Computed values

Ta₃W₂Rh (space group P4/mmm) / DFT (r2SCAN) / CIE L*: 83 / CIELAB a* (+ red, − green): -2 / b* (CIELAB color): 7 / C* (CIELAB color): 8
Ca2NiAl3 (space group R-3m) / DFT (r2SCAN) / CIE L*: 82 / CIELAB a* (+ red, − green): -5 / b* (CIELAB color): 3 / C* (CIELAB color): 6
ScAgAu₃ (space group Cm) / DFT (r2SCAN) / CIE L*: 80 / CIELAB a* (+ red, − green): 2 / b* (CIELAB color): 3 / C* (CIELAB color): 4
TiBi₄ (space group P4/mcc) / r²SCAN+rVV10 / CIE L*: 81 / CIELAB a* (+ red, − green): 1 / b* (CIELAB color): 0.00 / C* (CIELAB color): 1
MgNiRh₂C (space group P4/mmm) / DFT (r2SCAN) / CIE L*: 81 / CIELAB a* (+ red, − green): 1 / b* (CIELAB color): 8 / C* (CIELAB color): 9
HfCuGa₅ (space group P4/mmm) / DFT (r2SCAN) / CIE L*: 84 / CIELAB a* (+ red, − green): 0.00 / b* (CIELAB color): 2 / C* (CIELAB color): 2
FeCu₄Zn₅ (space group P4/mmm) / DFT (r2SCAN) / CIE L*: 84 / CIELAB a* (+ red, − green): 1 / b* (CIELAB color): 13 / C* (CIELAB color): 13
YCoIrB₂ (space group I4̄m2) / DFT (r2SCAN) / CIE L*: 72 / CIELAB a* (+ red, − green): -1 / b* (CIELAB color): 3 / C* (CIELAB color): 4
Zr₂PdGa₃ (space group P6₃/mmc) / DFT (r2SCAN) / CIE L*: 76 / CIELAB a* (+ red, − green): -3 / b* (CIELAB color): 3 / C* (CIELAB color): 4
LaY₂Te₄ (space group Cmcm) / r²SCAN+rVV10 / CIE L*: 58 / CIELAB a* (+ red, − green): 0.00 / b* (CIELAB color): -14 / C* (CIELAB color): 14
Y₂Au₃Si (space group Fmmm) / DFT (r2SCAN) / CIE L*: 76 / CIELAB a* (+ red, − green): 0.00 / b* (CIELAB color): 13 / C* (CIELAB color): 13
ScZnGa2 (space group Cmcm) / DFT (r2SCAN) / CIE L*: 79 / CIELAB a* (+ red, − green): 1 / b* (CIELAB color): -1 / C* (CIELAB color): 2
HfTi₄Ta₃N₈ (space group R3̄m) / DFT (r2SCAN) / CIE L*: 94 / CIELAB a* (+ red, − green): -2 / b* (CIELAB color): 12 / C* (CIELAB color): 12
Ac₂Ir₅B₄ (space group Fmmm) / DFT (r2SCAN) / CIE L*: 77 / CIELAB a* (+ red, − green): -2 / b* (CIELAB color): 8 / C* (CIELAB color): 8
Ba₃Pd₃Sn (space group Cmcm) / DFT (r2SCAN) / CIE L*: 72 / CIELAB a* (+ red, − green): -3 / b* (CIELAB color): 2 / C* (CIELAB color): 3
Mn₂RhAuN (space group P4/mmm) / DFT (r2SCAN) / CIE L*: 77 / CIELAB a* (+ red, − green): -3 / b* (CIELAB color): 1 / C* (CIELAB color): 3
Sc₆RhAg₅ (space group Cmmm) / DFT (r2SCAN) / CIE L*: 67 / CIELAB a* (+ red, − green): 14 / b* (CIELAB color): 4 / C* (CIELAB color): 15
CaNiSn (space group Pnma) / DFT (r2SCAN) / CIE L*: 72 / CIELAB a* (+ red, − green): -5 / b* (CIELAB color): -3 / C* (CIELAB color): 6
Sc₂NiCu (space group Fm3̄m) / DFT (r2SCAN) / CIE L*: 68 / CIELAB a* (+ red, − green): -3 / b* (CIELAB color): 2 / C* (CIELAB color): 4
Au₅ZnBi (space group P4/mmm) / DFT (r2SCAN) / CIE L*: 88 / CIELAB a* (+ red, − green): 1 / b* (CIELAB color): 4 / C* (CIELAB color): 5
HfMo2Be9 (space group R-3m) / DFT (r2SCAN) / CIE L*: 81 / CIELAB a* (+ red, − green): 1 / b* (CIELAB color): 2 / C* (CIELAB color): 2
Ba₄PAt₃ (space group Cmmm) / r²SCAN+rVV10 / CIE L*: 42 / CIELAB a* (+ red, − green): -11 / b* (CIELAB color): -7 / C* (CIELAB color): 13
Mg2NiIrGe2 (space group Ibam) / DFT (r2SCAN) / CIE L*: 73 / CIELAB a* (+ red, − green): -4 / b* (CIELAB color): 12 / C* (CIELAB color): 12
ScPt4 (space group Imma) / DFT (r2SCAN) / CIE L*: 82 / CIELAB a* (+ red, − green): 1 / b* (CIELAB color): 2 / C* (CIELAB color): 3